Calculated properties

Formula & Space group & Case & Method & Result \\
\hline
Cr$_{8}$Al$_{3}$C & P422 & - & PET-OMat-S (machine-learned potential) & cell volume per atom 12.0 Å³ per atom \\
Ca$_{2}$ScO$_{3}$ & Immm & - & HSE12 & N(E) within ~0.2 eV of E$_{F}$ 0.212 states/eV per atom \\
Zn$_{2}$Sn$_{2}$As$_{3}$Sb & C2 & -2.4% biaxial strain parallel to (001), zero out-of-plane strain & PET-MAD-S 1.6 (machine-learned potential) & lowest optical phonon frequency at Γ (imaginary shown as negative) 61.68 cm⁻¹ \\
ZrSi2 & I4/mmm & - & GGA-PBEsol & N(E) within ~0.2 eV of E$_{F}$ 0.763 states/eV per atom; Fermi-surface average of v$_{F}$ 4.834 10⁵ m/s; ħω_p (directional average) 6.255 eV; ab-plane unscreened plasma frequency 6.409 eV; Drude plasma frequency for light polarized along c 5.937 eV; mean ρ$_{0}$ × λ over crystal directions 7.696 10⁻¹⁶ Ω m² \\